{"compound": "Cu1 Rh5", "space_group": "P4/mmm", "system": "under an applied pressure of 4 GPa", "method": "r²SCAN+rVV10", "DOS within ~0.2 eV of E_F [states/eV per atom]": 1.215}
{"compound": "MoSi2-type Zr2Pd", "space_group": "I4/mmm", "method": "optB86b-vdW", "DOS within ~0.2 eV of E_F [states/eV per atom]": 0.699, "mean Fermi speed [10⁵ m/s]": 4.127}
{"compound": "Nb1 Pt1 Rh2", "space_group": "P4/mmm", "method": "TM", "DOS within ~0.2 eV of E_F [states/eV per atom]": 0.665, "mean Fermi speed [10⁵ m/s]": 3.708}
{"compound": "Au1 Cu2 Zn1", "space_group": "P4/mmm", "method": "HSE06", "DOS within ~0.2 eV of E_F [states/eV per atom]": 0.275, "mean Fermi speed [10⁵ m/s]": 10.67}
{"compound": "Zr2Pd2LiAg", "space_group": "Amm2", "method": "LDA", "DOS within ~0.2 eV of E_F [states/eV per atom]": 0.585}
{"compound": "CaTiPt2Al", "space_group": "I-4m2", "method": "r2SCAN", "DOS within ~0.2 eV of E_F [states/eV per atom]": 0.820, "direction-averaged Drude plasma frequency [eV]": 3.376, "bare in-plane plasma frequency ω_p,ab [eV]": 3.649, "ω_p ∥ c [eV]": 2.751, "direction-averaged ρλ [10⁻¹⁶ Ω m²]": 14.44, "in-plane ρλ product [10⁻¹⁶ Ω m²]": 12.26}
{"compound": "Ag1 Ga2 Mg6", "space_group": "P-62m", "method": "optB88-vdW", "DOS within ~0.2 eV of E_F [states/eV per atom]": 0.364}
{"compound": "Mg1 Si1 Sr1", "space_group": "P42/mmc", "method": "vdW-DF3-opt1", "DOS within ~0.2 eV of E_F [states/eV per atom]": 0.241}
{"compound": "AuRhCu2", "space_group": "P4/mmm", "method": "OFR2", "DOS within ~0.2 eV of E_F [states/eV per atom]": 0.751, "mean Fermi speed [10⁵ m/s]": 3.439}
{"compound": "Ag4 Cu1 Pd1", "space_group": "C2/m", "method": "LDA", "DOS within ~0.2 eV of E_F [states/eV per atom]": 0.312}
{"compound": "Ge2 Ni6 Si1", "space_group": "P-62m", "system": "+2% equibiaxial strain in (0001), other strain components zero", "method": "HSE06", "DOS within ~0.2 eV of E_F [states/eV per atom]": 0.210}
{"compound": "Co1 Si6 Sr1", "space_group": "P4/mmm", "system": "lattice fixed to that of SrCoAl6", "method": "r2SCAN", "remark": "doubtful: a control may not isolate what it is meant to, or may not be quite as described", "DOS within ~0.2 eV of E_F [states/eV per atom]": 0.284}
{"compound": "Ta2TiSi2C5", "space_group": "P3m1", "system": "-1.5% biaxial strain in the (11-20) plane", "method": "PBEsol", "DOS within ~0.2 eV of E_F [states/eV per atom]": 0.316, "E(ε) − E(0) [meV/atom]": 6.566, "mean in-plane stress σ_∥ (positive = tensile) [GPa]": -5.696}
{"compound": "Ir1 Sr1 Zn2", "space_group": "R3m", "system": "-4.5% equibiaxial strain in (0001), other strain components zero", "method": "PBEsol", "DOS within ~0.2 eV of E_F [states/eV per atom]": 0.395, "mean Fermi speed [10⁵ m/s]": 4.223, "E(ε) − E(0) [meV/atom]": 68.20, "mean in-plane stress σ_∥ (positive = tensile) [GPa]": -11.83}
{"compound": "RuCu3Ni2", "space_group": "P3m1", "method": "PBEsol", "DOS within ~0.2 eV of E_F [states/eV per atom]": 1.217, "spin polarization around the Fermi energy [%]": -42.83, "isotropic shear modulus μ (Hill approximation) [GPa]": 68.11, "Hill-averaged Young's modulus [GPa]": 184.3, "elastic constant C11 [GPa]": 316.2, "elastic constant C12 [GPa]": 201.0}
{"compound": "1T-TaS2", "space_group": "P-3m1", "method": "r²SCAN+D3(BJ)", "DOS within ~0.2 eV of E_F [states/eV per atom]": 0.511, "mean Fermi speed [10⁵ m/s]": 5.251}
{"compound": "In1 Pd2 Sr1", "space_group": "P63/mmc", "method": "HSE06", "DOS within ~0.2 eV of E_F [states/eV per atom]": 0.377}
{"compound": "In2 Pd1", "space_group": "I4/mcm", "method": "optB88-vdW", "remark": "doubtful", "DOS within ~0.2 eV of E_F [states/eV per atom]": 0.378}
{"compound": "Nb2 V1 W1", "space_group": "Fm-3m", "method": "LDA", "DOS within ~0.2 eV of E_F [states/eV per atom]": 1.201, "mean Fermi speed [10⁵ m/s]": 5.217}
{"compound": "C2 Lu4 Sb1 Sn1", "space_group": "P-6m2", "method": "HSE06", "DOS within ~0.2 eV of E_F [states/eV per atom]": 0.218}
{"compound": "Al1 Mg6 Sn1", "space_group": "P4/mmm", "system": "lattice fixed to that of Mg6GaAl", "method": "r2SCAN", "remark": "doubtful: the k-mesh, or the interpolation on it, may be too coarse", "DOS within ~0.2 eV of E_F [states/eV per atom]": 0.383}
{"compound": "Ag1 Pd2 Sn2", "space_group": "P-3m1", "method": "HISS+SOC", "DOS within ~0.2 eV of E_F [states/eV per atom]": 0.235}
{"compound": "Ag1 Al3 Si2 Y3", "space_group": "P-62m", "method": "LDA", "remark": "doubtful", "DOS within ~0.2 eV of E_F [states/eV per atom]": 0.493}
{"compound": "Lu1 O3", "space_group": "Cmcm", "system": "biaxial ε_∥ = -1%, (001) plane", "method": "r2SCAN", "DOS within ~0.2 eV of E_F [states/eV per atom]": 1.056, "E(ε) − E(0) [meV/atom]": 1.042, "mean in-plane stress σ_∥ (positive = tensile) [GPa]": -1.422}